When a neutral vacant C site in C1 N1 Ti2 (space group R-3m, no. 166) (32-atom host supercell, chemical potentials taken from the elemental phases) is calculated with GGA-PBEsol (remark: doubtful: it includes the strain energy of another functional's geometry), the formation enthalpy is 1.0 eV.
When a neutral vacant Si site (next to 1 Ge and 3 Si) in Ge1 Si3 (space group P3m1, no. 156) (silicon-rich, 72 atoms/cell) is calculated with LDA (remark: doubtful: it includes the strain energy of another functional's geometry), the formation enthalpy is 3.1 eV.
We ran PET-MAD-S 1.6 (machine-learned potential) on a neutral vacant Hf site (6-fold site) in C1 Hf2 N2 Zr2 (space group R3m, no. 160) (28-atom host supercell, chemical potentials taken from the elemental phases) and found that its formation enthalpy is 4.9 eV.
We ran PET-OMAD-S (machine-learned potential) on a neutral Sc-on-Au antisite in Sc2AuGaTe5 (space group P3m1) (36-atom cell, from the pure elements) (remark: doubtful: it includes the strain energy of another functional's geometry) and found that its formation enthalpy is -3.3 eV.
When a neutral vacant Al site (next to 8 Al, 1 Nb and 3 Ta) in Al6 Nb1 Ta1 (space group C2/m, no. 12) (24-atom host supercell, chemical potentials taken from the elemental phases) is calculated with GGA-PBE (remark: doubtful: it includes the strain energy of another functional's geometry), the formation enthalpy is 2.6 eV.
We ran r²SCAN on neutral interstitial Li in Pt1 Si1 Zr1 (space group F-43m, no. 216) (24-atom host supercell, chemical potentials taken from the elemental phases) (remark: doubtful: it includes the strain energy of another functional's geometry) and found that its formation enthalpy is 0.9 eV.
We ran BLYP on a neutral vacant Sr site in Ga2 Sr1 (space group P6/mmm, no. 191) (gallium-rich, 24 atoms/cell) (remark: doubtful: it includes the strain energy of another functional's geometry) and found that its formation enthalpy is 0.9 eV.
When the neutral O self-interstitial in Ge1 O4 Si1 (space group P-421m, no. 113) (24-atom host supercell, chemical potentials taken from the elemental phases) is calculated with GGA-PBEsol, the formation enthalpy is 4.1 eV.
When a neutral vacant Al site (next to 2 Co, 4 Ir and 2 Ni) in Al4 Co2 Ir1 Ni1 (space group Pmm2, no. 25) (32-atom host supercell, chemical potentials taken from the elemental phases) is calculated with r²SCAN (remark: doubtful: it includes the strain energy of another functional's geometry), the formation enthalpy is 2.9 eV.
When a neutral Te-on-Se antisite (site 2 of 2) in Cd4SSe2Te (space group Pm) (under -1% of biaxial strain in the (001) plane (on the ordered crystal's own axes), 32-atom cell, from the pure elements) is calculated with rSCAN (remark: doubtful: it includes the strain energy of another functional's geometry), the formation enthalpy is 0.6 eV.
When the neutral Br self-interstitial in Ag4 Br3 Cl1 (space group Pm-3m, no. 221) (32-atom host supercell, chemical potentials taken from the elemental phases) is calculated with PET-OMat-S+D3(BJ) (machine-learned potential), the formation enthalpy is 0.6 eV.
When a neutral vacant Sb site (next to 4 Ga) in Al1 Ga4 In1 Sb6 (space group R3, no. 146) (24-atom host supercell, chemical potentials taken from the elemental phases) is calculated with GGA-PBE (remark: doubtful: it includes the strain energy of another functional's geometry), the formation enthalpy is 2.4 eV.
We ran r²SCAN+D3(BJ)-ATM on a neutral P-on-In antisite defect in Al2 In1 P3 (space group P3m1, no. 156) (-2.4% equibiaxial strain in (0001) ∥ cubic {111}, supercell size: 24 atoms, pure elemental reservoirs) and found that its formation enthalpy is 1.8 eV.
When a neutral Ti vacancy in delta-TiH2 (space group Fm-3m) (48-atom cell, Ti-rich) is calculated with r²SCAN, the formation enthalpy is 2.2 eV.
We ran GGA-PBEsol on a neutral Ge-on-Si antisite (next to 1 Ge, 3 Mo, 4 Si and 2 W) in W2MoGe2Si4 (space group Fmm2) (27-atom cell, from the pure elements) and found that its formation enthalpy is 0.6 eV.
When neutral interstitial H in Al1 Ga1 P2 (space group P-4m2, no. 115) (32-atom host supercell, chemical potentials taken from the elemental phases) is calculated with SevenNet-0+D3(BJ) (machine-learned potential), the formation enthalpy is 0.6 eV.
We ran PET-OMat-S (machine-learned potential) on a neutral Al-on-As antisite defect (next to 1 Al and 3 In) in Al1 As5 Ga2 In2 (space group R3m, no. 160) (40-atom host supercell, chemical potentials taken from the elemental phases) and found that its formation enthalpy is 2.2 eV.
We ran PET-MAD-S 1.6 (machine-learned potential) on a neutral S vacancy in Ga2S2Te (space group I41md) (40-atom cell, from the pure elements) and found that its formation enthalpy is 2.7 eV.
When a neutral Ni-on-Al antisite defect (next to 5 Al, 4 Ni and 4 Pt) in Al3 Ir1 Ni1 Pt1 (space group P4mm, no. 99) (24-atom host supercell, chemical potentials taken from the elemental phases) is calculated with PET-OMat-S (machine-learned potential), the formation enthalpy is 0.9 eV.
We ran GGA-PBE on a neutral vacant O site (site 1 of 12) in O3 W1 (space group P-1, no. 2) (oxygen-rich, 32 atoms/cell) and found that its formation enthalpy is 4.1 eV.
When a neutral Se-on-Ga antisite defect (site 4 of 4) in Ga4 Se1 Te3 (space group P3m1, no. 156) (referenced to the elemental phases, 32 atoms per supercell, biaxial ε_∥ = +2.25% in (0001)) is calculated with MACE-MPA-0+D3(BJ) (machine-learned potential), the formation enthalpy is 1.3 eV.
We ran MACE-MPA-0 (machine-learned potential) on a neutral Mo-on-S antisite in WMoS2Se2 (space group P-6m2) (24-atom cell, from the pure elements) (remark: doubtful: it includes the strain energy of another functional's geometry) and found that its formation enthalpy is 4.7 eV.
When a neutral O interstitial in YScTa2O8 (space group P2) (24-atom cell, from the pure elements) is calculated with MS2 (remark: doubtful: it includes the strain energy of another functional's geometry), the formation enthalpy is 1.0 eV.
We ran MACE-MPA-0 (machine-learned potential) on a neutral vacant Si site (site 3 of 4) in Ge7 Si4 Sn1 (space group P3m1, no. 156) (48-atom host supercell, chemical potentials taken from the elemental phases) and found that its formation enthalpy is 1.5 eV.
When a neutral vacant Cu site in Al1 Cu1 Ru1 (space group Fmmm, no. 69) (24-atom host supercell, chemical potentials taken from the elemental phases) is calculated with GGA-PBEsol, the formation enthalpy is 0.7 eV.
When the neutral S self-interstitial in Cd2 Mg1 S3 Te1 Zn1 (space group Pm, no. 6) (32-atom host supercell, chemical potentials taken from the elemental phases) is calculated with r²SCAN+SOC (remark: doubtful: it includes the strain energy of another functional's geometry), the formation enthalpy is 1.3 eV.
We ran GGA-PBEsol on a neutral Zr-on-Ir antisite defect in Ir1 Zr2 (space group I4/mcm, no. 140) (zirconium-rich, 24 atoms/cell) and found that its formation enthalpy is 1.1 eV.
When a neutral vacant In site (site 1 of 2) in Ga3 In2 Sb5 (space group P1, no. 1) (30-atom host supercell, chemical potentials taken from the elemental phases) is calculated with GGA-PBE (remark: doubtful), the formation enthalpy is 1.8 eV.
We ran PBE+D3 on neutral interstitial Cu in zinc-blende GaBi (gallium-rich, 32 atoms/cell) (remark: doubtful: it includes the strain energy of another functional's geometry) and found that its formation enthalpy is 1.1 eV.
We ran GGA-PBEsol on a neutral As vacancy (site 2 of 2) in Ga4PAs3 (space group Pmm2) (32-atom cell, from the pure elements) (remark: doubtful) and found that its formation enthalpy is 3.3 eV.
We ran LDA on neutral interstitial H in C1 Hf2 S1 (space group R-3m, no. 166) (28-atom host supercell, chemical potentials taken from the elemental phases) (remark: doubtful: it includes the strain energy of another functional's geometry) and found that its formation enthalpy is 0.6 eV.
When a neutral vacant Sr site in tausonite (SrTiO3) (40-atom host supercell, chemical potentials taken from the elemental phases) is calculated with r²SCAN+rVV10 (remark: doubtful: it includes the strain energy of another functional's geometry), the formation enthalpy is 9.8 eV.